DFT results

Fe3 Ru1 Y2(10-10) surface (P6_3/mmc), 8.7 Å thick / PET-OMat-S (machine-learned potential) / E_surf: 1.2 J m⁻²
In2AsSb (Pmc21), (110) surface, 11.6 Å film / TM (remark: doubtful: it includes the strain energy of another functional's geometry) / E_surf: 0.4 J m⁻²
Al1 Sc5 Zn4(101) surface (P4/mmm), 9.7 Å thick / GGA-PBEsol / E_surf: 1.7 J m⁻²
Hf1 Mo1 Ni1 Ti1(110) surface (F-43m), 8.8 Å thick / mBEEF (remark: doubtful: it includes the strain energy of another functional's geometry) / E_surf: 2.2 J m⁻²
perovskite BiInO3(100) surface (Pna2_1), 11.9 Å thick / PBEsol+D3 (remark: doubtful: it includes the strain energy of another functional's geometry) / E_surf: 1.3 J m⁻²
L12 PuPd3(111) surface, 4.7 Å thick / MACE-MPA-0 (machine-learned potential) / E_surf: 1.1 J m⁻²
Pb2SeTe (Pmmn), (100) surface, 4.4 Å film / GGA-PBEsol / E_surf: 0.3 J m⁻²
Er1 Ge2 Mn2(100) surface (I4/mmm), 5.8 Å thick / PET-OMat-S (machine-learned potential) / E_surf: 1.6 J m⁻²
Al1 As3 Ga1 In1(11-20) surface (P3m1), 10.3 Å thick / PBEsol+D3(BJ) (remark: doubtful: it includes the strain energy of another functional's geometry) / E_surf: 0.9 J m⁻²
Au1 Cu1 Rh2 Sc4(10-10) surface (R-3m), 6.6 Å thick / rev-vdW-DF2 (remark: doubtful: it includes the strain energy of another functional's geometry) / E_surf: 1.7 J m⁻²
Bi2 F8 Zn1(010) surface (C2/m), 7.3 Å thick / r²SCAN+D3(BJ) / E_surf: 0.5 J m⁻²
GaSb (P42/mnm), (001) surface, 4.3 Å film / vdW-DF-cx (remark: doubtful: it includes the strain energy of another functional's geometry) / E_surf: 0.5 J m⁻²
Au3 Hf2(100) surface (P4/nmm), 7.0 Å thick / rev-vdW-DF2 (remark: doubtful: it includes the strain energy of another functional's geometry) / E_surf: 2.2 J m⁻²
Ag1 Sc4 Zn5(110) surface (P4/mmm), 6.9 Å thick / GGA-PBEsol / E_surf: 1.3 J m⁻²
In1 Sn1(110) surface (I4_1/amd), 6.9 Å thick / BEEF-vdW (remark: doubtful: it includes the strain energy of another functional's geometry) / E_surf: 0.3 J m⁻²
Al2 Ir1 Ti1(100) surface (I-4m2), 11.7 Å thick / MS-B86bl (remark: doubtful: it includes the strain energy of another functional's geometry) / E_surf: 1.9 J m⁻²